DFT results

Calculations on fluorite-type PtAl2 in Fm-3m (-3.6% uniaxial strain along [001], other dimensions held) with DFT-LDA (remark: without LO-TO splitting) yield a maximum zone-center phonon frequency (no LO-TO splitting) of 346 1/cm. Calculations on CuGaC4PN3 in R3m with DFT-LDA yield a formation energy per atom of 0.57 eV/atom. With rev-vdW-DF2, we obtain for Rb2LiIrF6 in Fm-3m a volume of 14.1 Å³ per atom. With r2SCAN+D3(BJ), we obtain for BBr3 in P6_3/m a frequency of the lowest Γ-point optical mode (negative values denote imaginary frequencies) of 30.19 1/cm. With r²SCAN, we obtain for Zr2N2O in C2/m a unit-cell parameter a of 10.66 Å, a length of lattice vector b of 4.253 Å, a c of 6.902 Å, a density of 5.358 g/cm³, a nearest-neighbor distance averaged over all atoms of 2.099 Å and a conventional unit cell angle β of 116.2 degrees. With HSE, we obtain for tetragonal BaWO4 (+1% biaxial strain in the (001) plane) a computed minimum direct energy gap of 6.352 eV. Calculations on BaPtAl2 in R-3m with GGA-PBEsol yield a θ_D from elastic constants of 260.4 K. With r2SCAN+D3(BJ), we obtain for Ag2HfBr6 in P-31m a formation energy per atom of -1.25 eV/atom. Calculations on MnGa in P2_13 (at 15 GPa) with HSEsol yield a computed band gap of 0.00 eV. Calculations on LaIr3Zn2 in P6/mmm with LDA (VWN) yield an average DOS within approximately ±0.2 eV of the Fermi level of 0.801 states/eV per atom. With r2SCAN+rVV10, we obtain for Hf2Ti2Se3S5 in P1 an electron effective mass of 0.62 mₑ. Calculations on Fe7Mn in Im-3m with HSE yield a formation energy per atom of 0.05 eV/atom. Calculations on AgHSe in Aem2 with HSE06+D3(BJ) (remark: doubtful: it relaxed to a cell whose proportions differ from the given one's by over 8%) yield a computed band gap of 1.82 eV. Calculations on Hf2ZrVN4 in P4mm (on the lattice of Hf2ZrTiN4) with HISS yield an average DOS within approximately ±0.2 eV of the Fermi level of 0.183 states/eV per atom, a spin polarisation in the vicinity of the Fermi level of 5.79 % and a highest spin moment of any atom of 2.206 Bohr magnetons. Calculations on Ge5SiN8 in F-43m (+1.5% biaxial strain in the (111) plane, other dimensions held) with r²SCAN yield a strain energy of 8.992 meV/atom and a mean in-plane stress (negative in compression) of 9.633 GPa. Calculations on SnZnSeTe in Pmn2_1 with rVV10 yield a frequency of the lowest Γ-point optical mode (negative values denote imaginary frequencies) of 17.65 1/cm.